Computed values

1. gas-phase reaction Si(nPr)(OMe)3 + NH3 → Si(nPr)(NH2)(OMe)2 + MeOH: transition-state theory on CCSD(T)//PBE0-D3(BJ) (remark: not checked against measurements; the barrier from the reactants' complex may be much higher) log10 of the pseudo-first-order rate coefficient (s⁻¹) at 200 °C under 100 Pa of the co-reactant -12.9, log10 of the pseudo-first-order rate coefficient (s⁻¹) at 300 °C under 100 Pa of the co-reactant -10.3, log10 of the pseudo-first-order rate coefficient (s⁻¹) at 400 °C under 100 Pa of the co-reactant -8.5
2. TiN(100) (clean surface), Ru atom (in C5H5Ru; bonded to 5 C, and to N of the surface) of the adsorbed product of the step RuCp2 → Ru(C5H5)* + C5H5*, coverage = 0.86/nm2: PBEsol ΔSCF on r2SCAN+rVV10 geometries (remark: not checked against measurements; the product may have lower forms; less sure for a transition metal in a compound) core-level Ru 3d5/2 binding-energy shift (relative to Ru bonded to 10 C in gaseous RuCp2, after adding the adsorbate-free surface's work function) -3.31 eV